DFT results

sodium lithium cobalt oxide Na2LiCo3O6 (C2/m) | PET-OMAD-S (machine-learned potential) | bulk modulus K 142 GPa